DFT results

GeSi2O6 (C222); HSE06@PBE; calculated band gap Eg 6.41 eV
Hg6TeS2Se3 (Cm); DFT-PBE; density 7.281 g cm⁻³; nearest-neighbor distance averaged over all atoms 2.571 Å; unit-cell parameter a 23.04 Å; cell length b 4.281 Å; c-axis length 7.550 Å; cell angle beta (conventional cell) 91.04 degrees
SnTiCd₂O₆ (R3), +2% equibiaxial strain in (0001), other strain components zero; DFT-PBEsol; me* 0.31 m₀
Co2Ni (P4/nmm); EAM (force field); lowest Γ-point phonon frequency excluding acoustic modes (imaginary reported as negative) 104.2 cm^-1
IrCo₃Si₄ (R3); DFT-PBEsol; formation energy per atom -0.69 eV/atom
NaCl-type aluminum monophosphide; DFT-PBEsol; D(E) averaged from about 0.2 eV below to about 0.2 eV above EF 0.331 states/eV per atom; mean magnitude of the group velocity on the Fermi surface 6.571 10⁵ m/s; E − EWZ 205.2 meV per atom
TiHfC₂O₈ (I4̄m2), at a pressure of 1.5 GPa; DFT-r2SCAN; calculated band gap Eg 2.69 eV
Re₂TaTi (Pmmm), biaxially strained by -1% in the (010) plane; DFT-PBEsol; mean atomic volume 15.1 A^3/atom